Computed values

* B2S3 in Cmc21, +1% uniaxial strain along [100], other dimensions held: r2SCAN meta-GGA theoretical smallest direct gap 2.482 eV
* GeBi2S4 in R-3m: DFT-LDA theoretical smallest direct gap 0.669 eV
* Al3GaPAs3 in Pm: DD-RSH-CAM theoretical smallest direct gap 2.109 eV
* YLi2NaP2 in P-3m1: r2SCAN0 theoretical smallest direct gap 2.989 eV
* ZnCaOS in P6_3mc: HSE06 hybrid DFT theoretical smallest direct gap 4.056 eV [experiment: band gap 3.7 eV (hexagonal)]
* Lu2C3N6 in R-3c: RS-DDH theoretical smallest direct gap 6.423 eV
* w-BAs, uniaxial [0001] strain of -4.5%, laterally clamped: CAM-B3LYP theoretical smallest direct gap 5.517 eV [experiment: unstrained BAs (F-43m): smallest direct gap 4.12 eV (298 K, ellipsometry)]
* KTlIn2Cl4 in P2/m, on the lattice of RbTlIn2Cl4: GW (G0W0@HSE06) theoretical smallest direct gap 3.731 eV
* Zn5Se3STe in Cm, -1% biaxial strain parallel to (001): evGW0@r2SCAN theoretical smallest direct gap 2.425 eV
* HfK2Cl2I4 in C2/m: PBE0 theoretical smallest direct gap 3.903 eV
* CdZnMgS3 in P1: HSE06 hybrid DFT theoretical smallest direct gap 3.170 eV, hole mass (harmonic mean over directions) 0.494 m_e, shear modulus (Hill average) 23.65 GPa, Young's modulus (Hill average) 63.16 GPa, Poisson's ratio (Hill average) 0.335, longitudinal speed of sound in a polycrystal 5.110 km/s
* HfSn4S6Se4 in P3m1, +1.5% biaxial strain in the (0001) plane: DSH theoretical smallest direct gap 1.845 eV
* LaInO3 in P63/mmc, +2.4% biaxial strain in the (0001) plane, other dimensions held: mBJ theoretical smallest direct gap 3.967 eV
* HgZnCdSe3 in Cc, +1% uniaxial strain along [010]: DFT (PBEsol) (remark: doubtful: the gap is so narrow that the bands may be crossed or inverted) theoretical smallest direct gap 0.091 eV
* HfK2TeO6 in Fm-3m: HSE06 hybrid DFT theoretical smallest direct gap 4.402 eV
* Zn5CdTe6 in P3m1, constrained to the MgZn5Te6 lattice: HSE06 hybrid DFT theoretical smallest direct gap 1.913 eV
* InCuBe2S4 in I-42m: evGW0@PBEsol theoretical smallest direct gap 2.767 eV
* AuLuOS in Cmme: HSE06 hybrid DFT theoretical smallest direct gap 0.948 eV
* MgSiO3 in C2/m, +2.4% biaxial strain in the (001) plane, other dimensions held: DFT (PBEsol) theoretical smallest direct gap 4.373 eV [experiment: unstrained MgSiO3 (enstatite, Pbca): band gap 8.8 eV (300 K, normal-incidence specular reflectance)]
* ordered BeSe0.5Te0.5 in I-42d: B3PW91 theoretical smallest direct gap 3.395 eV
* LuSb2O4Cl in P4/mmm: r2SCAN meta-GGA theoretical smallest direct gap 1.879 eV
* KClF6 in R-3: DFT-LDA theoretical smallest direct gap 3.401 eV
* RbScO2 in R-3m: GW (G0W0@HSE06) theoretical smallest direct gap 3.083 eV
* TaRbF6 in Fm-3m, uniaxial [111] strain of +3%, laterally clamped: evGW0@r2SCAN theoretical smallest direct gap 11.94 eV
* RuAsSe in P2_1/c, constrained to the FeAsSe lattice: HSE06 hybrid DFT theoretical smallest direct gap 1.795 eV
* TiSn2S3Se3 in P3m1: HSE06+D3(BJ) theoretical smallest direct gap 1.203 eV
* AgLaBaS3 in Cmcm, uniaxial [001] strain of +3%, laterally clamped: r2SCAN+SOC theoretical smallest direct gap 2.425 eV
* CaHgO2 in R-3m: r2SCANh theoretical smallest direct gap 4.112 eV
* AlCdSbS in R3m: HSE06 hybrid DFT theoretical smallest direct gap 1.044 eV
* CsYHgBr6 in P312, at 1 GPa: HSE06 hybrid DFT theoretical smallest direct gap 3.183 eV
* YAuO2 in R-3m: HSE06 hybrid DFT theoretical smallest direct gap 3.667 eV
* Ga2Se3 in Pnma: PBE0 theoretical smallest direct gap 2.788 eV [experiment: Ga2Se3 (α, sphalerite, F-43m): smallest direct gap 2.1 eV]